cubic BaTaO$_{3}$ (space group Pm-3m)
functional: MACE-MPA-0 (machine-learned potential)
polycrystalline longitudinal sound velocity: 5.481 km s⁻¹
transverse sound velocity v$_{t}$ of the polycrystalline aggregate: 2.894 km s⁻¹
Debye temperature from elastic wave velocities: 398.4 K

cubic Sr$_{2}$CoVO$_{6}$ (space group Fm-3m)
functional: r²SCAN
polycrystalline longitudinal sound velocity: 7.716 km s⁻¹
transverse sound velocity v$_{t}$ of the polycrystalline aggregate: 4.425 km s⁻¹
Debye temperature from elastic wave velocities: 659.9 K

monoclinic Ta$_{3}$SiGe$_{5}$ (space group C2)
functional: PBEsol
polycrystalline longitudinal sound velocity: 5.489 km s⁻¹
transverse sound velocity v$_{t}$ of the polycrystalline aggregate: 3.320 km s⁻¹
Debye temperature from elastic wave velocities: 437.7 K

tetragonal Ba$_{2}$SO (space group P-4m2)
functional: PBEsol
remark: doubtful
polycrystalline longitudinal sound velocity: 3.194 km s⁻¹
transverse sound velocity v$_{t}$ of the polycrystalline aggregate: 0.950 km s⁻¹